Calculated properties

Sn<sub>3</sub>SSe<sub>5</sub> (space group Cm, #8), 2D sheet, number of layers: 1 by r2SCAN+rVV10 (remark: doubtful) => E<sub>vac</sub> − E<sub>VBM</sub> 6.32 eV